Simulation summary

At the optB88-vdW//rev-vdW-DF2 level, CH3NCCH2 on the Si-terminated IrSi(011) surface (axes b < a < c) (remark: the same calculation in rev-vdW-DF2 missed its lab check on binding energies) shows a harmonic ΔG_ads at 200 °C, 10 Pa of -1.00 eV, a harmonic ΔG_ads at 300 °C, 10 Pa of -0.70 eV and a harmonic ΔG_ads at 400 °C, 10 Pa of -0.41 eV.

According to optB88-vdW//rev-vdW-DF2, the surface reaction AlH(CH3)I(a) → AlHI(a) + CH3(a) over Al-terminated TiAl(110) (γ phase) (remark: the same calculation in rev-vdW-DF2 missed its lab check) has an intrinsic activation energy of the surface step, from the adsorbed reactant of 0.40 eV and a transition-state energy referenced to the vapour-phase reactant of -1.48 eV.

According to r2SCAN meta-GGA, Ti at the Cu(111)/β-Si3N4(0001) coincidence interface (one solute atom per 0.50 nm², matched at 9:1 surface cells, rotated by 0°, Si3N4 strained by -0.3% and -0.3%) (remark: not checked against measurements; an idealized interface, with no sites tried inside the Si3N4) has a min E_seg vs. substitutional solute in bulk Cu (E_seg < 0: segregation favored) of -0.85 eV.

According to transition-state theory on optB88-vdW//r2SCAN+rVV10, H2 adsorbed on a full inhibitor layer of methanesulfonic acid (bound by MeSO3H + OH* → CH3SO3* + H2O; 3.6 per nm²) on OH-terminated amorphous Al2O3 (7.2 OH nm⁻²) (1.11 nm² cell, gas at 10 Pa) (remark: r2SCAN+rVV10 missed its lab check on layers' densities and losses; one patch of a glass that a learned potential made; the reference surface relaxed to a lower form; the slab has a lower form) has a common logarithm of the fraction of sites occupied by the intact molecule at equilibrium at 250 °C, disregarding reactions of -7.5.

At the transition-state theory on rev-vdW-DF2//r2SCAN+rVV10 level, the reaction Zr(NMe2)4 → Zr(NMe2)3* + NMe2* (Zr(NMe2)4 = tetrakis(dimethylamido)zirconium) on clean (0001) surface of ruthenium (1.01 nm² cell, gas at 10 Pa) (remark: this method missed its lab check on sticking probabilities; crowded by its periodic images; with estimated vibrations) shows a base-10 logarithm of the unimolecular rate constant from the adsorbed state in s⁻¹ at 250 °C of 7.4.

According to RPBE//rev-vdW-DF2, SiH2N(C(CH3)(NCH3))(CH3)* + H* formation from SiH3N(C(CH3)(NCH3))(CH3)* on (100)-oriented, Co/Si-terminated CoSi (remark: it probably has a faster way to split) has an intrinsic activation energy of the surface step, from the adsorbed reactant of 0.06 eV and a transition-state energy referenced to the vapour-phase reactant of -0.97 eV.

According to HSE06 on r2SCAN geometries, an In atom (bonded to 5 O; 3.96 Å from the defect) at an O vacancy (charge 0; the missing O was bonded to 3 In and 1 Ga; nearest metals Ga at 1.4 Å, In at 1.8 Å, In at 2.3 Å, In at 2.9 Å and Ga at 3.7 Å) in amorphous indium gallium zinc oxide with an atomic ratio of In:Ga:Zn = 3:2:1 (remark: such values missed their lab check, which had only other elements; a learned potential made the glass; the structure isn't a minimum in HSE06) has an indium-115 quadrupolar coupling C_Q of 231 MHz.

According to PBE0-D3(BJ), the gas-phase reaction B(NEt2)3 + H2O → B(NEt2)2(OH) + HNEt2 (remark: not checked against measurements; the barrier from the reactants' complex may be much higher) has a ΔH^‡ at 298 K for one step, referenced to isolated reactants of 97.7 kJ/mol and an entropic term ΔS‡ of the one-step barrier at 298 K and 1 bar, measured from separated reactants of -150 J/(mol K).

At the r2SCAN meta-GGA level, the V(N)–Sc(Ga) center in GaN (net spin 1 μB at charge 0 and 2 μB at charge -1) (remark: the spin is unsure; one charge would lose its carrier to a band) shows a ΔQ (0/-1) of 2.15 amu^½ Å and a max. atomic displacement, 0/-1 of 0.12 Å.

At the r2SCAN+rVV10 level, single W atom on freestanding 1H-WSe2 monolayer with two adjacent Se vacancies in the top Se layer (at the transition state for passing through) shows a ΔE_def(sheet) of 4.19 eV.

According to HSE06 hybrid DFT, As migration by the interstitial mechanism in wurtzite AlN [P63mc] (path: the lowest for long-range travel, charge -1) (remark: a rival form or path lies close; not checked against measurements) has a lowest principal component of the activation elastic dipole tensor, transition state minus the orientation average of the ground state (positive if the crystal expands) of -4.9 eV, an intermediate principal value of the saddle-point elastic dipole tensor relative to the orientation-averaged ground state (positive = expansive) of -3.9 eV and a largest principal value of the saddle-point elastic dipole tensor relative to the orientationally averaged ground-state dipole tensor (positive for lattice expansion) of 12.6 eV.

According to harmonic transition-state theory on rev-vdW-DF2, the reaction Al(CH3)3* → Al(CH3)2* + CH3* on Al/Ni-terminated NiAl(110) precovered with 8.5 CO per nm² (0.94 nm² cell) (remark: this method missed its lab check on clean surfaces' barriers; it may split as it lands; the barrier may be far too high, as the top wasn't joined to the reactant; no saddle, as the path falls straight to the products) has a log₁₀ of the forward rate constant k_f (s⁻¹) at 200 °C of 6.7, a log₁₀ of the forward rate constant k_f (s⁻¹) at 300 °C of 7.3 and a log₁₀ of the forward rate constant k_f (s⁻¹) at 400 °C of 7.7.